- rutile manganese dioxide, vanadium-for-Mn substitution, 1/8 substitution: PBEsol density of states within about 0.4 eV of the Fermi level 0.234 states/eV per atom, spin polarisation near the Fermi level 18.29 %, net spin moment of the cell 3.307 μB, largest spin moment on one atom 2.204 μB